DFT results

rev-vdW-DF2 gives the reaction Ru(CH3C(O)CHC(CH2)O)(acac)2* → Ru(acac)2* + CH3C(O)CHC(CH2)O* on Ru(0001) precovered with 15.7 Si per nm² (1.59 nm² cell, acac: acetylacetonate) (remark: the search may have missed a lower arrangement of the layer) a dTS(Ru-O), breaking bond of 2.75 Å, a transition-state imaginary-mode wavenumber with immobile slab atoms, sign dropped of 63 cm^-1, a net charge on the adsorbate at the saddle point (Bader partitioning) of -4.43 e and a ΔZPE‡ (forward) of -0.02 eV.